First-principles data

With GGA-PBEsol, we obtain for Pb$_2$AsTaO$_6$ (Amm2) an electron band mass of 0.42 m_0.

Calculations on Ca$_2$PbBr$_6$ (P$\bar{3}$m1) with GGA-PBE yield an electron band mass of 0.73 m_0.

Calculations on ordered Mg$_{0.25}$Cd$_{0.25}$Zn$_{0.5}$O (Amm2) ((001)-plane biaxial strain: +2.4%, cell clamped out of plane) with PBEsol+D3 yield an electron band mass of 0.17 m_0.

Calculations on MgPb2S2Se (Imm2) (+1.5% biaxial strain in the (100) plane, other dimensions held) with optB86b-vdW yield an electron band mass of 0.24 m_0.

With GGA-PBEsol, we obtain for CdSnGe2O7 (C2) (+1% uniaxial strain along [100]) an electron band mass of 0.24 m_0.

With GGA-PBEsol, we obtain for ZrSi$_5$C$_6$ (P3m1) an electron band mass of 0.31 m_0.

With GGA-PBEsol, we obtain for GaAl3N4 (P3m1) an electron band mass of 0.27 m_0.

With LDA, we obtain for Na$_2$SeO$_3$ (P321) ((0001) in-plane biaxial strain of +0.75%) an electron band mass of 1.15 m_0.

With GGA-PBE, we obtain for ordered LiTa$_{0.5}$Nb$_{0.5}$O$_3$ (C2) (remark: doubtful) an electron band mass of 4.09 m_0.

Calculations on Y2Al3BN6 (Cm) with GGA-PBE yield an electron band mass of 0.47 m_0.

Calculations on ordered InSe$_{0.5}$S$_{0.5}$ (P$\bar{6}$m2) ((0001) in-plane biaxial strain of -1%) with r2SCAN+D3(BJ) yield an electron band mass of 0.16 m_0.

Experimentally, SiO2 (amorphous) has an electron mass of 0.5 m_e (film, tunnelling effective mass, thermally grown thin oxide, Fowler-Nordheim tunnelling). Calculations on SiO$_2$ (Ima2) ((001)-plane biaxial strain: +1.6%, cell clamped out of plane) with GGA-PBEsol yield an electron band mass of 0.61 m_0.

Calculations on ZrSn$_3$S$_4$Se$_4$ (P3m1) with LAK yield an electron band mass of 0.53 m_0.

With GGA-PBEsol, we obtain for tetragonal CaTiO$_3$ (-3% strain along the [110] axis, no transverse cell relaxation) (remark: doubtful) an electron band mass of 0.73 m_0.

With revTPSS, we obtain for YNbO4 (P-4m2) (at 2 GPa) (remark: doubtful) an electron band mass of 0.59 m_0.

Calculations on PbAl$_2$TiO$_6$ (I$\bar{4}$2m) with GGA-PBE yield an electron band mass of 1.53 m_0.

With r²SCAN, we obtain for Ca$_2$GeO$_4$ (P2$_1$/c) an electron band mass of 0.45 m_0.

Calculations on YTaO$_4$ (P2$_1$) ((001) in-plane biaxial strain of +2%) with WC yield an electron band mass of 1.32 m_0.

Calculations on perovskite KZnF$_3$ (Pm$\bar{3}$m) (-2% [001] uniaxial strain) with GGA-PBE yield an electron band mass of 0.45 m_0.

When InGaZnO4 (amorphous) is measured, the electron mass is 0.34 m_e. Calculations on InGaZnO4 (R3m) with r2SCAN+rVV10 yield an electron band mass of 0.22 m_0.

Calculations on AlTaO$_4$ (Cmmm) with GGA-PBEsol yield an electron band mass of 0.82 m_0.

With revPBE, we obtain for CaSnF$_6$ (R$\bar{3}$) an electron band mass of 0.82 m_0.

With GLLB-SC, we obtain for CdAlInTe$_4$ (I$\bar{4}$) an electron band mass of 0.45 m_0.

Calculations on LiAgF$_4$ (P2$_1$/c) (+4.5% strain along the [100] axis, no transverse cell relaxation) with r²SCAN (remark: doubtful) yield an electron band mass of 3.84 m_0.

With GGA-PBE, we obtain for GeSi$_2$C$_3$ (P6$_3$mc) ((11$\bar{2}$0) in-plane biaxial strain of -1.6%) an electron band mass of 0.41 m_0.

With GGA-PBEsol, we obtain for La2ScAlO6 (C2/m) (+1.5% biaxial strain in the (100) plane) an electron band mass of 0.88 m_0.

Calculations on ordered SrZr$_{0.25}$Ti$_{0.75}$O$_3$ (Pmmm) (pressure: 6 GPa) with r²SCAN yield an electron band mass of 0.65 m_0.

With GGA-PBEsol, we obtain for ordered Mg$_{0.125}$Cd$_{0.375}$Zn$_{0.5}$O (Pm) (remark: doubtful: the gap is so narrow that the bands may be inverted) an electron band mass of 0.10 m_0.

Calculations on Ge$_5$Si$_9$ (Cm) (+1.2% [001]/[010] shear strain) with GFN1-xTB (tight binding) (remark: doubtful) yield an electron band mass of 0.35 m_0.

With r²SCAN, we obtain for K$_2$AgVS$_4$ (Fddd) an electron band mass of 4.65 m_0.

With mBJ, we obtain for Sr$_2$TiPbO$_6$ (Amm2) an electron band mass of 0.47 m_0.

Calculations on BePbF$_4$ (Pnma) (pressure: 2 GPa) with r²SCAN yield an electron band mass of 0.77 m_0.